- ordered Zr0.75Ti0.25O2 (I-42m, No. 121): r2SCAN shifted to the HSE06 gap threshold energy for direct absorption of 1 per micrometer 5.22 eV, computed onset energy in excess of the band gap E_g 0.09 eV, threshold energy for direct absorption of 10 per micrometer 5.36 eV, optical absorption coefficient for vertical transitions at a wavelength of 589 nm 0.00 per μm, photovoltaic efficiency limit of a 0.5 μm film from direct optical transitions 0.0 %
- Y2O3 (Pbca): r2SCAN shifted to the HSE06 gap threshold energy for direct absorption of 1 per micrometer 6.17 eV, computed onset energy in excess of the band gap E_g 0.07 eV, threshold energy for direct absorption of 10 per micrometer 6.38 eV, optical absorption coefficient for vertical transitions at a wavelength of 589 nm 0.00 per μm, photovoltaic efficiency limit of a 0.5 μm film from direct optical transitions 0.0 %
- Cl4CrV (C2/c, No. 15): r2SCAN+U shifted to the HSE06 gap threshold energy for direct absorption of 1 per micrometer 3.24 eV, computed onset energy in excess of the band gap E_g 0.07 eV, threshold energy for direct absorption of 10 per micrometer 5.79 eV, optical absorption coefficient for vertical transitions at a wavelength of 589 nm 0.00 per μm, photovoltaic efficiency limit of a 0.5 μm film from direct optical transitions 2.4 %
- Y10Ta4O25 (Pm): r2SCAN shifted to the HSE06 gap threshold energy for direct absorption of 1 per micrometer 5.20 eV, computed onset energy in excess of the band gap E_g 0.27 eV, threshold energy for direct absorption of 10 per micrometer 5.73 eV, optical absorption coefficient for vertical transitions at a wavelength of 589 nm 0.00 per μm, photovoltaic efficiency limit of a 0.5 μm film from direct optical transitions 0.0 %